Simulation summary

Q: What does PET-MAD-S 1.6 (machine-learned potential) give for NiRu2 (P4/nmm, #129) (-1% biaxial strain in the (100) plane)?
A: The atomic volume is 12.4 Å3/atom.

Task: estimate the GFN1-xTB (tight binding) result for B1 InAs (+1.6% biaxial strain in the (111) plane).
Answer: lowest zone-centre optic mode frequency (negative when imaginary) 201.3 cm⁻¹

Q: What does DFT (PBE) give for Rh5Ni (P-6m2)?
A: The computed bandgap energy is 0.00 eV.

Q: What does DFT (PBE) give for TaTi5C6 (C2/m, #12)?
A: The near-Fermi-level density of states (DOS, window half-width ≈ 0.4 eV) is 0.211 states/eV per atom.

Q: What does DFT (PBEsol) give for SnIn5Li6 (P3m1, #156)?
A: The near-Fermi-level density of states (DOS, window half-width ≈ 0.4 eV) is 0.331 states/eV per atom.

Q: What does EAM (force field) give for Pt2Pd (P63/mmc, #194)?
A: The atomic volume is 15.4 Å3/atom.

Q: What does MACE-MPA-0 (machine-learned potential) give for CrWO4 (Cmmm, #65) (+1.5% uniaxial strain along [001]) (remark: doubtful: it relaxed to a cell whose proportions differ from the given one's by over 8%)?
A: The atomic volume is 11.4 Å3/atom.

When AlRu (Pm-3m) is measured, the bulk modulus is 208 GPa.
Q: What does DFT-LDA give for CsCl-type AlRu?
A: The bulk modulus B0 is 231 GPa.

Task: estimate the DFT (PBEsol) result for SrScSn2Si2 (Amm2) (-1.5% biaxial strain in the (001) plane) (remark: doubtful).
Answer: strain-induced change in total energy 3.831 meV per atom

Q: What does PW91 give for Li2BiSbO6 (R3) (+1.6% biaxial strain in the (0001) plane)?
A: The computed bandgap energy is 1.63 eV.

Task: estimate the MACE-MPA-0 (machine-learned potential) result for MoZr2Ti2C5 (R3m, #160).
Answer: enthalpy of formation -0.65 eV per atom

Task: estimate the r2SCAN meta-GGA result for Mg3Sb2P4 (P-43m, #215) (+3.6% biaxial strain in the (001) plane).
Answer: atomic volume 26.3 Å3/atom

Q: What does DFT (PBEsol) give for InPt5As (P4/mmm, #123)?
A: The atomic volume is 16.2 Å3/atom.

Q: What does PBE+U give for InGd2Ge2 (P4/mbm, #127)?
A: The net magnetic moment μ is 0.00 μ_B/atom.

Task: estimate the HSE06+D3(BJ)-ATM result for VTiO4 (Imm2, #44).
Answer: maximum atom-resolved spin moment 0.811 μB

Q: What does DFT (PBE) give for ordered Mo0.5W0.5S2 (P-6m2, #187) (remark: doubtful: it includes the strain energy of another functional's geometry)?
A: The enthalpy of formation is -0.92 eV per atom.